Within r2SCAN, Pt1 Sc2 Sn1 (P4/mmm) is found to have a states at the Fermi level of 0.45 per eV per atom.